Relaxed structures from a DFT study of interstitial Na at the perfect basal screw dislocation in GaN (P63mc)

They can include metastable forms and reference structures, such as a clean host or a free molecule. Learned potentials proposed many of the starting structures, and made any amorphous part.

The defect in the dipole's cell (Ga288N288Na, charge -1), relaxed in r2SCAN:
577
Lattice="16.6421 -15.5336 1.5917 16.5744 15.5336 -1.592 0 0 12.7345" pbc="T T T"
N 23.267 7.495 -0.759
Ga 10.362 8.082 -0.617
N 12.203 7.449 -0.467
Ga 21.429 8.099 -0.54
N 21.432 10.052 -0.513
Ga 12.203 10.668 -0.483
N 21.464 4.863 -0.414
Ga 12.218 5.5 -0.407
N 17.734 7.454 -0.41
Ga 15.896 8.088 -0.395
N 15.896 10.039 -0.404
Ga 17.735 10.675 -0.404
N 15.903 4.863 -0.299
Ga 17.744 5.501 -0.309
N 17.731 12.626 -0.335
Ga 15.891 13.261 -0.309
N 12.197 2.263 -0.168
Ga 24.441 3.006 -0.243
N 17.712 2.27 -0.08
Ga 15.889 2.912 -0.115
Ga 21.398 2.889 -0.028
Ga 29.773 2.909 0.123
N 15.918 -0.32 0.163
Ga 12.236 0.318 0.192
Ga 17.754 0.322 0.165
N 26.188 2.219 0.199
N 3.866 2.268 0.196
Ga 15.929 -2.268 0.315
N 21.402 -0.385 0.308
N 12.247 -2.908 0.387
N 17.763 -2.913 0.35
N 10.424 -0.323 0.378
Ga 10.412 -2.267 0.522
Ga 21.438 -2.302 0.478
N 23 2.129 0.466
Ga 26.085 5.507 0.522
N 10.414 -5.471 0.624
Ga 23.22 0.302 0.578
Ga 7.611 2.898 0.559
N 7.615 4.846 0.614
Ga 23.307 -4.851 0.688
N 23.293 -2.902 0.695
N 24.278 4.858 0.778
Ga 24.214 8.072 0.824
Ga 6.702 -4.854 0.909
N 6.689 -2.895 0.946
N 27.006 -5.502 0.951
Ga 9.444 5.486 0.972
N 9.43 7.436 0.961
Ga 27.005 -2.273 1.079
N 20.501 7.446 1.069
Ga 13.131 8.084 1.131
N 13.133 10.032 1.113
Ga 20.504 10.67 1.099
N 28.846 -2.921 1.2
Ga 4.853 -2.277 1.16
N 27.021 -0.339 1.227
N 13.143 4.858 1.209
Ga 20.513 5.485 1.182
N 14.971 7.451 1.196
Ga 18.664 8.083 1.173
N 18.663 10.037 1.178
Ga 14.97 10.672 1.189
Ga 6.645 0.344 1.303
N 9.391 2.246 1.252
N 18.66 4.865 1.29
Ga 14.98 5.5 1.277
N 14.97 12.62 1.268
Ga 18.657 13.26 1.264
N 4.838 -0.325 1.376
N 32.535 -0.323 1.434
Ga 28.839 0.308 1.39
Ga 13.128 2.911 1.414
Ga 1.147 0.322 1.463
N 14.954 2.269 1.489
Ga 18.595 2.91 1.521
N 20.363 2.237 1.558
N 15.029 -13.268 1.681
Ga 18.687 -12.619 1.73
Ga 14.994 0.32 1.737
N 28.876 2.254 1.706
N 13.167 -0.322 1.799
N 18.642 -0.342 1.79
Ga 20.477 0.302 1.843
Ga 4.799 2.919 1.828
Ga 27.053 2.88 1.841
N 13.192 -10.674 1.924
N 18.704 -10.669 1.894
Ga 15.025 -10.033 1.884
N 15.006 -2.911 1.919
Ga 18.679 -2.283 1.945
Ga 20.539 -10.029 1.993
N 15.018 -8.083 1.973
Ga 18.695 -7.452 2.006
Ga 13.178 -7.446 2.028
N 18.688 -5.508 2.01
Ga 15.012 -4.859 1.99
Ga 13.17 -2.27 1.956
Ga 9.443 0.317 1.96
N 6.591 2.234 2.019
N 20.536 -8.083 2.102
N 13.175 -5.496 2.056
Ga 20.53 -4.885 2.095
N 20.504 -2.953 2.057
Na 24.358 2.878 2.118
N 27.006 4.84 2.087
N 9.49 -8.069 2.171
Ga 9.474 -4.855 2.231
N 9.462 -2.904 2.153
N 24.264 -0.35 2.219
Ga 6.666 5.481 2.196
Ga 24.234 -7.457 2.317
N 24.237 -5.506 2.301
Ga 24.237 -2.279 2.317
N 23.279 7.398 2.433
N 7.638 -5.499 2.477
Ga 26.076 -4.87 2.536
Ga 7.638 -2.261 2.528
Ga 23.279 5.425 2.47
N 26.069 -2.93 2.633
N 10.387 4.847 2.605
Ga 10.364 8.075 2.569
Ga 21.44 8.063 2.642
N 7.684 -0.317 2.746
N 12.205 7.446 2.717
N 21.44 10.024 2.669
Ga 12.205 10.664 2.701
N 3.92 -2.909 2.752
Ga 29.77 -2.277 2.817
Ga 26.044 0.314 2.836
Ga 10.375 2.905 2.842
N 21.439 4.824 2.771
Ga 12.218 5.497 2.777
N 17.732 7.454 2.773
Ga 15.895 8.087 2.787
N 15.896 10.038 2.779
Ga 17.737 10.671 2.778
N 17.733 12.622 2.847
N 15.895 4.864 2.885
Ga 17.736 5.503 2.873
Ga 15.894 13.259 2.873
N 2.08 -0.323 3.028
N 29.78 -0.33 2.969
Ga 3.904 0.332 3.016
Ga 31.606 0.315 3.043
N 12.198 2.262 3.017
N 17.666 2.264 3.126
Ga 21.339 2.849 3.1
Ga 15.859 2.913 3.078
N 17.769 -13.266 3.299
Ga 15.939 -12.625 3.293
Ga 29.769 2.906 3.317
N 15.901 -0.326 3.353
Ga 12.236 0.317 3.375
Ga 17.733 0.317 3.354
N 26.07 2.223 3.419
N 3.869 2.266 3.379
N 15.947 -10.675 3.463
Ga 12.261 -10.038 3.543
Ga 17.78 -10.033 3.492
N 17.756 -2.919 3.543
Ga 15.923 -2.272 3.501
N 21.364 -0.415 3.483
N 22.951 2.047 3.471
N 21.468 -10.665 3.586
N 12.25 -8.085 3.623
N 17.774 -8.086 3.591
Ga 15.936 -7.446 3.568
N 15.932 -5.499 3.584
Ga 17.771 -4.864 3.595
N 12.244 -2.917 3.571
N 10.424 -0.324 3.561
Ga 21.466 -7.455 3.713
N 21.464 -5.509 3.709
Ga 12.247 -4.864 3.653
Ga 10.411 -2.269 3.704
Ga 21.423 -2.325 3.659
Ga 23.189 0.235 3.709
Ga 7.612 2.898 3.744
Ga 26.053 5.462 3.734
Ga 10.407 -7.453 3.762
N 10.408 -5.499 3.808
N 7.615 4.846 3.799
N 23.304 -8.102 3.887
Ga 23.304 -4.867 3.877
N 23.282 -2.923 3.889
Ga 24.205 8.064 4.003
N 27.01 -5.512 4.14
Ga 6.702 -4.859 4.089
N 6.689 -2.901 4.128
N 24.224 4.793 4.108
N 9.431 7.435 4.148
Ga 9.444 5.484 4.158
Ga 4.854 -2.279 4.342
Ga 27.009 -2.281 4.26
N 20.5 7.441 4.252
Ga 13.13 8.085 4.315
N 13.133 10.032 4.299
Ga 20.505 10.667 4.276
N 28.85 -2.925 4.384
N 27.03 -0.344 4.412
N 9.392 2.247 4.436
N 13.141 4.858 4.394
Ga 20.503 5.482 4.362
N 14.97 7.452 4.38
Ga 18.662 8.082 4.354
N 18.663 10.036 4.361
Ga 14.971 10.672 4.372
Ga 18.657 13.259 4.446
Ga 6.645 0.344 4.486
N 18.652 4.866 4.472
Ga 14.976 5.502 4.463
N 14.973 12.62 4.451
N 4.839 -0.327 4.559
N 32.542 -0.325 4.615
Ga 1.153 0.321 4.644
Ga 28.841 0.312 4.572
Ga 13.121 2.912 4.604
Ga 24.077 2.865 4.635
N 14.943 2.269 4.687
N 20.354 2.251 4.741
Ga 18.58 2.912 4.701
N 15.027 -13.27 4.871
Ga 18.691 -12.619 4.912
Ga 14.987 0.32 4.926
N 28.841 2.261 4.893
N 13.162 -0.324 4.985
N 18.644 -0.336 4.978
Ga 20.475 0.319 5.015
Ga 4.8 2.92 5.012
Ga 27 2.903 4.988
N 13.194 -10.677 5.11
N 18.707 -10.669 5.077
Ga 15.025 -10.033 5.067
N 15.003 -2.912 5.107
Ga 13.167 -2.271 5.139
Ga 18.678 -2.277 5.131
Ga 9.444 0.318 5.143
Ga 20.541 -10.028 5.178
N 15.016 -8.083 5.158
Ga 13.175 -7.447 5.208
Ga 18.697 -7.447 5.191
N 13.174 -5.498 5.238
N 18.692 -5.502 5.197
Ga 15.011 -4.859 5.173
N 6.591 2.234 5.203
N 20.537 -8.083 5.289
Ga 20.533 -4.873 5.289
N 9.462 -2.906 5.335
N 20.509 -2.933 5.262
N 27.017 4.852 5.279
N 9.468 -8.106 5.361
Ga 9.472 -4.858 5.409
N 24.269 -0.349 5.371
Ga 6.667 5.484 5.381
Ga 24.236 -7.457 5.503
N 24.239 -5.507 5.489
Ga 24.239 -2.281 5.495
N 23.267 7.449 5.623
N 7.636 -5.507 5.654
Ga 26.078 -4.87 5.72
Ga 7.639 -2.259 5.708
Ga 23.26 5.5 5.7
N 26.07 -2.928 5.814
N 10.387 4.848 5.791
Ga 10.364 8.079 5.754
Ga 21.426 8.084 5.826
N 3.92 -2.912 5.931
N 7.686 -0.316 5.928
N 12.205 7.448 5.902
N 21.435 10.04 5.853
Ga 12.205 10.669 5.884
Ga 29.775 -2.275 5.996
Ga 26.044 0.319 5.99
Ga 10.374 2.906 6.029
N 21.429 4.862 5.963
Ga 12.218 5.499 5.963
N 17.73 7.456 5.956
Ga 15.892 8.089 5.971
N 15.895 10.039 5.963
Ga 17.735 10.674 5.96
N 17.732 12.626 6.03
N 29.793 -0.328 6.143
N 15.894 4.864 6.069
Ga 17.733 5.506 6.057
Ga 15.893 13.262 6.057
N 2.081 -0.324 6.212
Ga 3.904 0.333 6.199
Ga 31.616 0.317 6.221
N 12.196 2.264 6.207
Ga 21.348 2.9 6.244
N 23.135 2.217 6.253
N 17.677 2.27 6.32
Ga 15.864 2.914 6.268
N 17.778 -13.267 6.48
Ga 15.952 -12.621 6.471
N 15.907 -0.322 6.539
Ga 17.738 0.324 6.541
Ga 29.791 2.918 6.472
N 15.955 -10.671 6.642
Ga 12.235 0.319 6.561
N 3.869 2.268 6.562
N 25.987 2.28 6.574
Ga 12.266 -10.03 6.722
Ga 17.785 -10.028 6.674
Ga 15.94 -7.442 6.749
N 17.759 -2.909 6.732
Ga 15.924 -2.269 6.686
N 10.424 -0.321 6.744
N 21.427 -0.333 6.664
N 21.469 -10.664 6.771
N 12.249 -8.077 6.804
N 17.778 -8.081 6.775
N 15.935 -5.494 6.767
Ga 12.247 -4.86 6.833
Ga 17.773 -4.856 6.78
N 12.244 -2.913 6.755
Ga 21.451 -2.275 6.843
Ga 23.245 0.328 6.83
Ga 10.405 -7.445 6.934
Ga 21.468 -7.448 6.898
N 21.469 -5.5 6.895
Ga 10.412 -2.264 6.885
Ga 7.611 2.9 6.928
Ga 26.068 5.522 6.904
N 10.408 -5.492 6.983
N 7.615 4.848 6.982
N 23.304 -8.099 7.073
Ga 23.307 -4.854 7.063
N 23.291 -2.905 7.073
Ga 24.21 8.126 7.176
N 27.011 -5.506 7.325
Ga 6.699 -4.847 7.265
N 6.688 -2.892 7.307
N 24.242 4.891 7.269
Ga 9.444 5.488 7.342
N 9.431 7.439 7.332
Ga 27.014 -2.265 7.433
N 20.489 7.464 7.436
Ga 4.852 -2.274 7.522
Ga 24.247 2.949 7.522
Ga 13.131 8.088 7.5
Ga 18.652 8.093 7.538
N 13.132 10.036 7.482
N 18.658 10.045 7.544
Ga 20.498 10.683 7.458
N 28.85 -2.917 7.565
N 27.042 -0.318 7.562
N 9.389 2.248 7.621
N 13.143 4.86 7.58
Ga 14.98 5.503 7.649
Ga 20.487 5.511 7.553
N 14.97 7.454 7.566
Ga 14.97 10.674 7.557
N 14.97 12.624 7.635
Ga 18.654 13.264 7.63
N 4.839 -0.324 7.742
Ga 6.645 0.346 7.67
Ga 28.861 0.319 7.741
N 18.654 4.869 7.655
N 32.54 -0.323 7.8
Ga 1.152 0.323 7.828
Ga 13.126 2.913 7.791
N 14.952 2.272 7.876
N 20.444 2.28 7.893
Ga 18.629 2.916 7.874
N 15.04 -13.268 8.042
N 28.886 2.267 8.039
Ga 18.692 -12.617 8.096
Ga 14.992 0.324 8.112
Ga 27.086 2.947 8.113
Ga 15.036 -10.026 8.246
N 13.166 -0.32 8.169
N 18.676 -0.318 8.157
Ga 20.507 0.343 8.211
Ga 4.798 2.921 8.196
N 13.209 -10.666 8.282
N 18.708 -10.667 8.26
N 15.02 -8.076 8.338
N 15.005 -2.906 8.291
Ga 13.169 -2.267 8.322
Ga 18.69 -2.265 8.314
Ga 9.443 0.319 8.328
Ga 20.541 -10.025 8.361
Ga 13.182 -7.435 8.386
Ga 18.701 -7.439 8.374
N 13.176 -5.488 8.419
N 18.701 -5.491 8.38
Ga 15.014 -4.854 8.356
N 20.527 -2.902 8.438
N 6.59 2.236 8.387
N 27.043 4.893 8.429
N 9.472 -8.058 8.541
N 20.538 -8.08 8.472
Ga 20.541 -4.851 8.47
N 9.465 -2.89 8.515
N 24.287 -0.298 8.522
Ga 9.479 -4.837 8.586
Ga 6.666 5.485 8.564
Ga 24.236 -7.449 8.687
N 24.242 -5.497 8.672
Ga 24.244 -2.242 8.67
N 7.642 -5.461 8.832
Ga 23.244 5.616 8.809
N 23.248 7.55 8.773
Ga 26.078 -4.853 8.901
Ga 7.638 -2.257 8.892
Ga 10.362 8.086 8.937
N 26.072 -2.905 8.989
N 10.387 4.849 8.973
Ga 21.41 8.123 9.008
N 21.424 10.07 9.038
N 3.918 -2.899 9.113
N 7.684 -0.314 9.112
Ga 26.082 0.352 9.145
N 21.44 4.905 9.135
Ga 12.217 5.501 9.146
N 12.203 7.451 9.085
N 17.733 7.457 9.142
N 15.895 10.041 9.147
Ga 12.203 10.674 9.068
Ga 17.734 10.678 9.146
Ga 29.772 -2.271 9.181
N 23.211 2.265 9.2
Ga 10.374 2.907 9.212
Ga 17.743 5.505 9.247
Ga 15.895 8.09 9.156
N 17.731 12.629 9.215
Ga 15.89 13.263 9.242
N 29.785 -0.323 9.327
N 15.904 4.865 9.254
N 2.078 -0.32 9.397
Ga 3.902 0.334 9.383
Ga 31.612 0.32 9.406
N 12.195 2.265 9.388
Ga 15.893 2.914 9.448
Ga 21.429 2.951 9.413
N 17.721 2.276 9.494
N 26.161 2.288 9.643
N 17.776 -13.265 9.663
Ga 15.95 -12.619 9.653
N 15.922 -0.316 9.719
Ga 12.235 0.32 9.745
Ga 17.757 0.329 9.723
N 3.867 2.269 9.746
Ga 29.786 2.92 9.659
N 15.955 -10.669 9.826
N 21.471 -0.299 9.845
Ga 12.29 -10.009 9.895
Ga 17.786 -10.027 9.857
Ga 15.941 -7.439 9.933
N 15.937 -5.49 9.949
N 12.247 -2.905 9.938
N 17.765 -2.904 9.909
Ga 15.93 -2.265 9.868
N 10.424 -0.319 9.929
N 21.469 -10.663 9.954
N 12.261 -8.06 9.983
N 17.778 -8.079 9.955
Ga 17.776 -4.852 9.962
Ga 12.255 -4.849 10.018
Ga 21.468 -2.252 10.027
Ga 23.291 0.409 10
Ga 10.424 -7.409 10.109
Ga 21.47 -7.444 10.078
N 21.476 -5.495 10.071
Ga 10.413 -2.262 10.071
Ga 7.61 2.899 10.111
Ga 26.114 5.591 10.059
N 10.414 -5.464 10.162
Ga 23.311 -4.839 10.244
N 23.303 -2.885 10.248
N 7.615 4.847 10.164
N 23.304 -8.097 10.254
Ga 24.468 3.165 10.268
N 24.264 5.121 10.296
Ga 24.214 8.105 10.362
N 27.007 -5.497 10.507
Ga 6.699 -4.842 10.456
N 6.688 -2.886 10.494
Ga 9.443 5.488 10.524
N 9.429 7.439 10.513
Ga 27.006 -2.256 10.618
N 20.497 7.467 10.621
N 28.844 -2.912 10.749
Ga 4.851 -2.273 10.708
N 27.025 -0.31 10.749
Ga 20.513 5.509 10.746
N 14.97 7.453 10.749
Ga 13.131 8.088 10.682
Ga 18.659 8.092 10.725
N 13.132 10.036 10.664
N 18.659 10.045 10.729
Ga 14.97 10.674 10.741
Ga 20.497 10.687 10.65
N 9.388 2.248 10.804
N 13.145 4.86 10.761
N 18.673 4.868 10.841
Ga 14.981 5.502 10.83
N 14.968 12.624 10.819
Ga 18.653 13.265 10.815
N 4.837 -0.322 10.927
Ga 6.644 0.345 10.854
Ga 28.851 0.319 10.931
N 32.535 -0.321 10.985
Ga 1.148 0.324 11.013
N 14.958 2.271 11.046
Ga 13.131 2.913 10.968
N 20.513 2.282 11.071
Ga 18.677 2.913 11.057
N 15.037 -13.266 11.226
N 28.886 2.264 11.232
Ga 18.689 -12.617 11.28
N 18.69 -0.316 11.335
Ga 14.996 0.323 11.29
Ga 27.068 2.91 11.326
N 18.706 -10.667 11.444
Ga 15.035 -10.027 11.431
N 13.169 -0.318 11.35
Ga 20.535 0.334 11.404
Ga 4.797 2.92 11.379
N 13.206 -10.665 11.465
Ga 20.54 -10.026 11.543
N 15.021 -8.077 11.522
Ga 15.015 -4.854 11.54
N 15.007 -2.906 11.471
Ga 13.172 -2.266 11.506
Ga 18.696 -2.266 11.494
Ga 9.442 0.318 11.512
Ga 13.183 -7.435 11.575
Ga 18.699 -7.444 11.557
N 13.176 -5.487 11.605
N 18.698 -5.497 11.56
Ga 20.539 -4.862 11.643
N 20.526 -2.92 11.599
N 6.59 2.236 11.57
N 27.027 4.871 11.604
N 20.537 -8.08 11.651
N 9.505 -8.004 11.718
N 9.464 -2.894 11.701
N 24.248 -0.253 11.743
Ga 6.665 5.483 11.746
Ga 9.478 -4.845 11.776
Ga 24.235 -7.45 11.868
N 24.24 -5.498 11.851
Ga 24.228 -2.216 11.857
N 7.64 -5.47 12.022
Ga 23.293 5.545 11.999
Ga 26.072 -4.846 12.084
Ga 7.638 -2.259 12.079
N 26.061 -2.895 12.175
N 10.387 4.848 12.155
N 3.917 -2.897 12.302
N 7.683 -0.314 12.298
Ga 29.768 -2.273 12.367
Ga 26.067 0.318 12.364
Ga 10.375 2.906 12.393
N 29.777 -0.325 12.516
N 2.076 -0.319 12.581
Ga 3.901 0.333 12.568
Ga 31.605 0.318 12.593
N 17.771 -13.264 12.848
Ga 15.942 -12.622 12.841
N 15.949 -10.672 13.013
Ga 17.782 -10.031 13.042
N 21.467 -10.664 13.137
Ga 12.278 -10.024 13.084
N 17.776 -8.084 13.138
Ga 15.938 -7.444 13.118
N 15.934 -5.495 13.133
Ga 17.774 -4.86 13.143
N 12.26 -8.071 13.17
Ga 12.253 -4.853 13.205
Ga 21.468 -7.451 13.26
Ga 10.424 -7.417 13.312
N 21.47 -5.504 13.252
N 23.304 -8.1 13.436
